Computed values

the gas-phase dissociative ionization e⁻ + IrCp(CO)(OH2) → IrCp(OH2) + CO⁺ + 2 e⁻ was studied in PBE0-D3(BJ)//ωB97X-D3(BJ) (remark: not checked against measurements; a ground state's spin is unsure), where its 0 K thermochemical threshold energy equals 17.01 eV.